DFT results

Q: What does r2SCAN+D3(BJ) give for SiCl₄ (silicon tetrachloride) (space group I4̄3m, #217) (at 1.5 GPa)?
A: The theoretical bandgap is 6.3 eV.

Q: What does DFT (LDA) give for TiNi2Al (space group Fm-3m) (-0.8% biaxial strain in the (001) plane)?
A: The near-Fermi-level density of states (DOS, window half-width ≈ 0.2 eV) is 0.841 states/eV per atom, the average Fermi velocity is 2.972 10⁵ m/s, the E_strain is 0.996 meV/atom and the avg. in-plane stress (+ = tension) is -1.544 GPa.

Q: What does DFT (LDA) give for Ta₂Cr (space group I4/mmm, #139)?
A: The bulk modulus is 245 GPa.

Q: What does DFT-HSE06 give for BeZn3Se4 (space group P-43m) (-3% uniaxial strain along [001])?
A: The cell volume per atom is 21 Å^3/atom.